The (111) surface of Rb2PbO3 (Cmc21) was studied in r2SCAN, where its surface formation energy equals 0.49 J/m². Within r2SCAN, a (201)-oriented surface of NiRhGe4 (P4/mmm, tetragonal) (no spin) is found to have a surface formation energy of 0.93 J/m². A (101)-oriented surface of V2BC (Cmcm, orthorhombic) was studied in r2SCAN, where its surface formation energy equals 2.35 J/m². Within r2SCAN, a (110)-oriented surface of ScNi2Ga (Fm-3m, cubic) (no spin) is found to have a surface formation energy of 1.49 J/m². Within r2SCAN, a (11-20)-oriented surface of trimanganese tellurate (R-3, rhombohedral) is found to have a surface formation energy of 0.78 J/m². A (012)-oriented surface of Ba2Al3Ge (Pmm2, orthorhombic) was studied in r2SCAN, where its surface formation energy equals 0.72 J/m². A (201)-oriented surface of SrZrN2 (P4/nmm, tetragonal) was studied in r²SCAN+rVV10, where its surface formation energy equals 1.34 J/m². Within r2SCAN, a (11-22)-oriented surface of disodium sulfite (P-3, trigonal) (remark: perhaps lowered by a distortion) is found to have a surface formation energy of 0.46 J/m². Within r2SCAN, a (105)-oriented surface of KPd2Pb2 (I4/mmm, tetragonal) (remark: perhaps lowered by a distortion) is found to have a surface formation energy of 0.40 J/m². A (10-11)-oriented surface of barium orthovanadate (R-3m, rhombohedral) was studied in r²SCAN+rVV10, where its surface formation energy equals 0.82 J/m². Within r2SCAN, a (120)-oriented surface of CuMg2InSe4 (Pmn21, orthorhombic) is found to have a surface formation energy of 0.44 J/m². A (10-11)-oriented surface of LiSn2Te3 (P-3m1, trigonal) was studied in r²SCAN+rVV10, where its surface formation energy equals 0.42 J/m². Within r2SCAN, a (01-11)-oriented surface of Li3ScBi2 (P-3m1, trigonal) is found to have a surface formation energy of 0.46 J/m². A (001)-oriented surface of CrP2O7 (P21, monoclinic) was studied in r2SCAN, where its surface formation energy equals 0.72 J/m². A (31-1)-oriented surface of Ti5Sn2 (C2/m, monoclinic) was studied in PBEsol, where its surface formation energy equals 1.66 J/m². Within r2SCAN, a (10-1)-oriented surface of high-temperature lanthanum orthoborate is found to have a surface formation energy of 0.78 J/m². A (010)-oriented surface of Mg7Pd2Ga2 (C2/m, monoclinic) was studied in r2SCAN, where its surface formation energy equals 0.98 J/m². The (110) surface of Cu2MgGeTe4 (I-42m) was studied in r2SCAN (remark: may be polar), where its surface formation energy equals 0.43 J/m². Within r²SCAN+rVV10, a (310)-oriented surface of ordered Mg0.75Zn0.25Te (P-43m, cubic) (remark: perhaps lowered by a distortion) is found to have a surface formation energy of 0.61 J/m². A (10-1)-oriented surface of protactinium(V) chloride (C2/c, monoclinic) was studied in r²SCAN+rVV10, where its surface formation energy equals 0.16 J/m². A (100)-oriented surface of ordered CdTe0.25S0.75 (P-43m, cubic) was studied in r²SCAN+rVV10, where its surface formation energy equals 0.59 J/m². A (001)-oriented surface of BaMgTe2 (Pnma, orthorhombic) was studied in r²SCAN+rVV10, where its surface formation energy equals 0.57 J/m². Within r²SCAN+rVV10, a (210)-oriented surface of CuAu-I Ga0.5Al0.5As is found to have a surface formation energy of 1.13 J/m². A (111)-oriented surface of Li2SnSe3 (Cc, monoclinic) was studied in r²SCAN+rVV10, where its surface formation energy equals 0.48 J/m².